Calculated properties

Calculations on one Ne atom in carbon-bridged OSG (SiCOH) with bridging CH2:O = 1:3 (model Si32C16O48H32) (at one cell's bottleneck, centred 1.85 Å from the nearest atom of the undisturbed glass, closest contact Ne to H 2.07 Å) with transition-state theory on r²SCAN+rVV10 (remark: not checked against measurements; the glass is a bond-switching model; uncertain by an order of magnitude or more; a real film may be far more permeable) yield a decimal logarithm of the permeability P (mol m⁻¹ s⁻¹ Pa⁻¹) of that simulation cell in the dilute-gas limit at 25 °C of -14.3, a decimal logarithm of the permeability P (mol m⁻¹ s⁻¹ Pa⁻¹) of that simulation cell in the dilute-gas limit at 200 °C of -13.9 and a decimal logarithm of the permeability P (mol m⁻¹ s⁻¹ Pa⁻¹) of that simulation cell in the dilute-gas limit at 400 °C of -13.7. With harmonic transition-state theory on rev-vdW-DF2, we obtain for the reaction MoO2Cl2* → MoOCl2* + O* on Mo/N-terminated β-Mo2N(001) (remark: this method missed its lab check on barriers; it probably has a faster way to split) a 200 °C forward rate constant, log10(k/s⁻¹) of -4.2, a 300 °C forward rate constant, log10(k/s⁻¹) of -1.1, a 400 °C forward rate constant, log10(k/s⁻¹) of 1.1, a log10 of the reverse reaction rate per site in s⁻¹ at unit coverages and 300 °C of 7.7 and a log10 of the reactive sticking coefficient at 300 °C of 0.0. Calculations on the reaction Al(C2H5)2(Cp)* → Al(C2H5)2* + (Cp)* on Al-terminated RuAl(100) with optB88-vdW//rev-vdW-DF2 (remark: the same calculation in rev-vdW-DF2 missed its lab check) yield an intrinsic activation energy of the surface step, from the adsorbed reactant of 0.45 eV and an E_TS relative to the gas-phase reactant of -1.41 eV. With r²SCAN+rVV10, we obtain for the reaction O-H* + Ti(NMe2)4 → O-Ti(NMe2)3* + HNMe2 (Ti(NMe2)4 = tetrakis(dimethylamido)titanium) on a-TiO2 (4.1 OH/nm²) (1.46 nm² cell) (remark: one patch of a glass that a learned potential made) a r(Ti–O) for the bond formed, product structure of 1.81 angstrom. With HISS, we obtain for V_O near the a-HfO2/a-In2O3 interface (0.3 Å into the amorphous In2O3 from interface 2, total charge 0, reaction: the O vacancy + H2 → 2 H on its cations) (remark: one path at one site in one model; not checked against measurements) an energy of the transition state with respect to the neutral site plus free H2 of 1.15 eV and a ΔE_FS vs. neutral site + H2(g) of -0.01 eV. With r²SCAN+rVV10, we obtain for the reaction Hf(NMe2)4 → Hf(NMe2)3* + NMe2* (Hf(NMe2)4 = tetrakis(dimethylamido)hafnium) at a full inhibitor layer of 1-hexyne (bound by BuCCH → C6H9* + ½ H2; 5.4 per nm²) on bare tungsten(110) (1.48 nm² cell) (remark: not checked against measurements; from a constrained structure, not a true saddle) a TS energy relative to separated reactants of 5.65 eV, a reaction barrier from the adsorbed state of 6.31 eV and a change in transition-state energy due to the inhibitor (inhibited − uninhibited, most favorable site on each) of 9.23 eV. With ωB97M-V/SMD//B3LYP-D4 with no outer waters, we obtain for the aqueous conversion of [Cu(C3H4N2)(OH)(H2O)3]⁺ (square pyramidal, doublet, ligand bound by 1 ring N, protonated at ring N) to [Cu(C3H4N2)(OH)(H2O)4]⁺ (octahedral, doublet, ligand bound by 1 ring N, protonated at ring N) (balanced by liquid water; ligand, in any protonation state: imidazole) (remark: not checked against measurements) a standard Gibbs energy difference (products − reactants) at 25 °C of 4.5 kJ mol⁻¹. Calculations on amorphous Ga2O3 containing an O_i defect (at a site where it rests at charge 0 as a peroxide ion, with O bonded to Ga at 1.89 Å, Ga at 2.02 Å, and O bonded to Ga at 1.88 Å, Ga at 2.05 Å, Fermi level at the conduction band minimum, against ½O2) with DD-PBE0 (remark: a learned potential made the glass; not checked against measurements, and a related check on crystals missed; a single hole may be bound too weakly; one site in one model) yield an E_f (q = -1) of -0.19 eV. With transition-state theory with Eckart tunneling on PW6B95-D3(BJ)//ωB97X-D3(BJ), we obtain for the gas-phase protolysis Ir(MeCp)(cod) + CH3OH → Ir(CH3O)(cod) + MeCpH (MeCpH: 1-methylcyclopentadiene, cod: 1,5-cyclooctadiene) (remark: the same calculation in ωB97M-V missed its lab check on rates; part of the path wasn't followed, so the barrier may be higher) a log10 of the bimolecular rate constant in cm³/(molecule·s) at 100 °C (high-pressure limit) of -34.0, a log10 of the bimolecular rate constant in cm³/(molecule·s) at 200 °C (high-pressure limit) of -28.5, a log10 of the bimolecular rate constant in cm³/(molecule·s) at 300 °C (high-pressure limit) of -25.6 and a log10 of the bimolecular rate constant in cm³/(molecule·s) at 400 °C (high-pressure limit) of -23.9. With r2SCAN meta-GGA, we obtain for a Sb dopant on an In site in indium gallium zinc oxide (R3m) (ordered model, charge +2) a distance of the antimony atom from its nominal lattice position of 0.03 angstrom. Calculations on a vacuum-separated ZrO2 (100) slab containing 6 cation planes and constructed from the nonpolar orthorhombic structure (space group Pbcn) (indexed on a 5.0 × 5.6 × 5.2 Å cell, in-plane lattice relaxed, with areas as cut, bare) with HSE06 on r²SCAN+rVV10 geometries (remark: not checked against measurements; the Pbcn crystal isn't quite a minimum; the film left that phase as it relaxed, and what it became depends on the search; the k-mesh can miss a band edge) yield an ionisation energy I measured to the upper of the slab's two vacuum levels of 8.30 eV, an ionisation energy on the lower-vacuum-level side of 8.05 eV, an EA (higher-vacuum-level surface) of 3.41 eV, an electron affinity relative to the lower of the film's two vacuum levels of 3.16 eV and a calculated band gap (counting any surface states) of 4.9 eV. Calculations on a pair of neutral C and In atoms in vacuum (lowest electronic state found, relative to the separate atoms) with scalar-relativistic LDA (remark: not checked against measurements) yield a V(r = 0.45 Å) of 838.8 eV, a V(r = 0.5 Å) of 626.1 eV, a V(r = 0.6 Å) of 350.9 eV, a V(r = 0.7 Å) of 201.1 eV, a V(r = 0.8 Å) of 119.6 eV and a V(r = 0.9 Å) of 73.43 eV. With r²SCAN+rVV10, we obtain for the etch step *TaCl3 + *Cl → TaCl4(g) (the Ta is an adatom, and takes Cl from the terrace) on Ta(110) with a terrace Cl coverage of 4.9 nm⁻² (1.23 nm² cell) (remark: not checked against measurements; the open-shell product is less sure) a reaction energy including product desorption of 4.87 eV and a product desorption energy, starting from its lowest-energy adsorption mode found of 4.53 eV. Calculations on the reaction O-H* + AlMe3 → O-AlMe2* + CH4 (AlMe3 = trimethylaluminium) at a full inhibitor layer of (dimethylamino)trimethylsilane (bound by SiMe3(NMe2) + H* → SiC3H9* + C2H7N; 2.7 per nm²) on a-Al2O3 (7.2 OH/nm²) (1.11 nm² cell, gas at 10 Pa) with transition-state theory on optB88-vdW//r²SCAN+rVV10 (remark: not checked against measurements; one patch of a glass that a learned potential made; the slab has a lower form; with estimated vibrations) yield an Arrhenius activation energy referenced to the adsorbed state at 250 °C of 0.52 eV, a decadic logarithm of the rate coefficient in s⁻¹ for reaction out of the adsorbed state at 250 °C of 8.1, a log10 of the backward rate constant (s⁻¹) at 250 °C of -8.5, an Arrhenius activation energy of the gaseous product's desorption step, 250 °C of 0.11 eV, a log10[k_des(product) (s⁻¹)] at 250 °C of 12.0 and a log10 of the reaction probability at 250 °C of -3.2. With r²SCAN+rVV10, we obtain for the reaction SiCl2(g) + Cl* → SiCl3* (insertion in a surface bond) at a surface Ge atom next to Si on Cl-covered Si(001)-2×1 (2.36 nm² cell) (remark: not checked against measurements) an energy barrier measured from the adsorbed state of 0.20 eV, a transition state energy with respect to the isolated reactants of -0.12 eV, a backward reaction barrier of 1.93 eV and an overall reaction barrier, maximum energy rise from any state to a subsequent state of 0.20 eV. Calculations on the gas-phase dissociation Te(tBu)2⁺ → Te(tBu) + tBu⁺ with ωB97M-V//ωB97X-D3(BJ) (remark: not checked against measurements) yield a reaction energy for dissociation at 0 K of 1.23 eV.